First-principles data

crystal  symmetry  case  functional  remark  result
Mo (molybdenum)  Im3̄m  ordered alloy with V substituting for 1 of 16 Mo atoms, neutral Mo15V cell of symmetry Pm-3m, in tension along [100], other stresses relaxed  r2SCAN  -  deformation energy ΔE at 15% strain in tension 295.3 meV per atom; deformation energy ΔE at 17.5% strain in tension 361.3 meV per atom
WC (tungsten carbide)  P6̄m2  WC-type structure, in biaxial tension in (0001), equal strains in the plane, free along its normal  r2SCAN  -  stored elastic energy when biaxially strained by 0.8% 3.7 meV per atom; stored elastic energy when biaxially strained by 2% 22.6 meV per atom; stored elastic energy when biaxially strained by 4% 86.4 meV per atom; stored elastic energy when biaxially strained by 6% 185.1 meV per atom; stored elastic energy when biaxially strained by 8% 313.2 meV per atom; stored elastic energy when biaxially strained by 10% 465.7 meV per atom
Ga₂O₃ (gallium oxide)  R3̄c  corundum-type structure, in shear on (0001) along [2-1-10], other stresses relaxed  r2SCAN  -  energy increase ΔE relative to the unsheared crystal at 1.4% shear strain 0.5 meV per atom; energy increase ΔE relative to the unsheared crystal at 3.5% shear strain 3.2 meV per atom; energy increase ΔE relative to the unsheared crystal at 7% shear strain 12.3 meV per atom; energy increase ΔE relative to the unsheared crystal at 10.5% shear strain 26.8 meV per atom; energy increase ΔE relative to the unsheared crystal at 12.2% shear strain 35.5 meV per atom; energy increase ΔE relative to the unsheared crystal at 14% shear strain 45.1 meV per atom
PtAl2  Fm-3m  fluorite-type structure, in tension along [210], other stresses relaxed  r2SCAN  -  deformation energy ΔE at 1% strain in tension 0.6 meV per atom; deformation energy ΔE at 2.5% strain in tension 3.8 meV per atom; deformation energy ΔE at 5% strain in tension 15.2 meV per atom; deformation energy ΔE at 7.5% strain in tension 33.8 meV per atom
NbN (niobium nitride)  Fm3̄m  in uniaxial strain normal to (111), lateral lattice held  r2SCAN  in r2SCAN the structure is unstable, or nearly so, even before it's strained  deformation energy ΔE at 1.2% strain in tension 1.9 meV per atom; deformation energy ΔE at 3% strain in tension 11.8 meV per atom; deformation energy ΔE at 6% strain in tension 45.6 meV per atom; deformation energy ΔE at 9% strain in tension 98.6 meV per atom; deformation energy ΔE at 12% strain in tension 167.4 meV per atom; deformation energy ΔE at 15% strain in tension 248.8 meV per atom
IrO₂ (iridium oxide)  P4₂/mnm  rutile-type structure, in tension along [110], other stresses relaxed  r2SCAN  past the first instability in r2SCAN  deformation energy ΔE at 15% strain in tension 237.0 meV per atom; deformation energy ΔE at 16.3% strain in tension 268.8 meV per atom; deformation energy ΔE at 17.5% strain in tension 299.0 meV per atom; deformation energy ΔE at 18.8% strain in tension 329.2 meV per atom; deformation energy ΔE at 20% strain in tension 357.8 meV per atom
AlN (aluminum nitride)  P6₃mc  ordered alloy formed by replacing 1 out of every 4 Al atoms with B, wurtzite structure, neutral Al3BN4 cell of symmetry Cm, B fills whole (0001) planes, in tension along [0001], other stresses relaxed  r2SCAN  the cell distorts with no load, and only one orientation of that was followed; B has broken a bond, so the cell is no longer wurtzite  deformation energy ΔE at 1% strain in tension 1.3 meV per atom; deformation energy ΔE at 2.5% strain in tension 8.1 meV per atom; deformation energy ΔE at 5% strain in tension 32.6 meV per atom; deformation energy ΔE at 7.5% strain in tension 72.7 meV per atom; deformation energy ΔE at 10% strain in tension 126.7 meV per atom; deformation energy ΔE at 12.5% strain in tension 192.1 meV per atom
NiAl  Pm-3m  in shear on (110) along [1-10], other stresses relaxed  r2SCAN  past the first instability in r2SCAN  energy increase ΔE relative to the unsheared crystal at 49% shear strain 298.2 meV per atom; energy increase ΔE relative to the unsheared crystal at 52.5% shear strain 354.3 meV per atom; energy increase ΔE relative to the unsheared crystal at 56% shear strain 412.6 meV per atom; energy increase ΔE relative to the unsheared crystal at 57.8% shear strain 441.9 meV per atom; energy increase ΔE relative to the unsheared crystal at 59.5% shear strain 470.3 meV per atom
TiN  Fm-3m  ordered alloy with Zr on 1 of 8 Ti sites, neutral Ti7ZrN8 cell of symmetry Fm-3m, in tension along [100], other stresses relaxed  r2SCAN  -  deformation energy ΔE at 1% strain in tension 1.6 meV per atom; deformation energy ΔE at 2.5% strain in tension 9.4 meV per atom; deformation energy ΔE at 5% strain in tension 34.4 meV per atom; deformation energy ΔE at 7.5% strain in tension 70.5 meV per atom; deformation energy ΔE at 10% strain in tension 114.0 meV per atom; deformation energy ΔE at 12.5% strain in tension 161.4 meV per atom
NbAl₃ (niobium trialuminide)  I4/mmm  D022 structure, in shear on (010) along [100], other stresses relaxed  r2SCAN  -  energy increase ΔE relative to the unsheared crystal at 21% shear strain 285.8 meV per atom; energy increase ΔE relative to the unsheared crystal at 24.5% shear strain 373.2 meV per atom; energy increase ΔE relative to the unsheared crystal at 26.3% shear strain 420.2 meV per atom; energy increase ΔE relative to the unsheared crystal at 28% shear strain 465.0 meV per atom; energy increase ΔE relative to the unsheared crystal at 29.8% shear strain 511.2 meV per atom; energy increase ΔE relative to the unsheared crystal at 31.5% shear strain 556.3 meV per atom
AlAs (aluminum arsenide)  F4̄3m  in shear on (001) along [110], other stresses relaxed  r2SCAN  -  energy increase ΔE relative to the unsheared crystal at 21% shear strain 174.3 meV per atom; energy increase ΔE relative to the unsheared crystal at 24.5% shear strain 232.1 meV per atom; energy increase ΔE relative to the unsheared crystal at 28% shear strain 294.7 meV per atom; energy increase ΔE relative to the unsheared crystal at 31.5% shear strain 359.9 meV per atom; energy increase ΔE relative to the unsheared crystal at 35% shear strain 425.8 meV per atom; energy increase ΔE relative to the unsheared crystal at 38.5% shear strain 486.4 meV per atom
ZrO₂ (zirconia)  P4₂/nmc  tetragonal structure, in tension along [100], other stresses relaxed  r2SCAN  past the first instability in r2SCAN  deformation energy ΔE at 17.5% strain in tension 170.5 meV per atom; deformation energy ΔE at 20% strain in tension 208.9 meV per atom; deformation energy ΔE at 22.5% strain in tension 249.6 meV per atom; deformation energy ΔE at 25% strain in tension 292.7 meV per atom; deformation energy ΔE at 27.5% strain in tension 337.8 meV per atom; deformation energy ΔE at 30% strain in tension 384.3 meV per atom
TaSi₂ (tantalum disilicide)  P6₂22  C40 structure, in tension along [2-1-10], other stresses relaxed  r2SCAN  -  deformation energy ΔE at 15% strain in tension 240.3 meV per atom; deformation energy ΔE at 17.5% strain in tension 303.8 meV per atom; deformation energy ΔE at 20% strain in tension 367.3 meV per atom; deformation energy ΔE at 22.5% strain in tension 429.2 meV per atom
TaC (tantalum carbide)  Fm3̄m  in tension along [111], other stresses relaxed  r2SCAN  past the first instability in r2SCAN  deformation energy ΔE at 27.5% strain in tension 935.3 meV per atom; deformation energy ΔE at 30% strain in tension 1073.3 meV per atom; deformation energy ΔE at 32.5% strain in tension 1210.3 meV per atom; deformation energy ΔE at 35% strain in tension 1344.9 meV per atom; deformation energy ΔE at 37.5% strain in tension 1476.7 meV per atom; deformation energy ΔE at 40% strain in tension 1604.9 meV per atom
ZrN  Fm-3m  in tension along [110], other stresses relaxed  r2SCAN  -  deformation energy ΔE at 1% strain in tension 1.3 meV per atom; deformation energy ΔE at 2.5% strain in tension 8.1 meV per atom; deformation energy ΔE at 5% strain in tension 31.2 meV per atom; deformation energy ΔE at 7.5% strain in tension 67.4 meV per atom; deformation energy ΔE at 10% strain in tension 114.9 meV per atom; deformation energy ΔE at 12.5% strain in tension 171.9 meV per atom
SiO₂ (silica)  P4₁2₁2  α-cristobalite structure, in tension along [110], other stresses relaxed  r2SCAN  the structure may change to another form before the highest stress; past the first instability in r2SCAN  deformation energy ΔE at 15% strain in tension 63.5 meV per atom; deformation energy ΔE at 15.3% strain in tension 66.4 meV per atom; deformation energy ΔE at 15.6% strain in tension 69.5 meV per atom; deformation energy ΔE at 16.2% strain in tension 75.9 meV per atom; deformation energy ΔE at 17.5% strain in tension 90.1 meV per atom; deformation energy ΔE at 20% strain in tension 123.6 meV per atom
SiC  P63mc  6H polytype, in shear on (0001) along [1-100], other stresses relaxed  r2SCAN  -  energy increase ΔE relative to the unsheared crystal at 1.4% shear strain 1.1 meV per atom; energy increase ΔE relative to the unsheared crystal at 3.5% shear strain 6.9 meV per atom; energy increase ΔE relative to the unsheared crystal at 7% shear strain 27.4 meV per atom; energy increase ΔE relative to the unsheared crystal at 10.5% shear strain 60.9 meV per atom; energy increase ΔE relative to the unsheared crystal at 14% shear strain 106.3 meV per atom; energy increase ΔE relative to the unsheared crystal at 17.5% shear strain 162.3 meV per atom